## β-Si3N4(0001) with 6.0 OH and 6.0 NH per nm², carrying the product of Mo(cht)(CO)3 → Mo(cht)(CO)2* + CO, reaction Mo(cht)(CO)2* + H2 → Mo(cht)(CO)(H2)* + CO, slab cell with a surface area of 1.50 nm²
r2SCAN+rVV10 results
remark: the precursor's own reaction is doubtful; the slab has a lower form
interatomic distance across the newly formed Mo–H bond in the relaxed product: 1.85 Å

## amorphous WO3 with 4.1 OH per nm² (a model of tungsten's native oxide), carrying the product of O-H* + Mo(NMe2)4 → O-Mo(NMe2)3* + HNMe2, reaction Mo(NMe2)3* + H2 → MoH(NMe2)2* + HNMe2, slab cell with a surface area of 1.46 nm²
r2SCAN+rVV10 results
remark: one patch of a glass that a learned potential made; the precursor's own reaction is doubtful
interatomic distance across the newly formed Mo–H bond in the relaxed product: 1.70 Å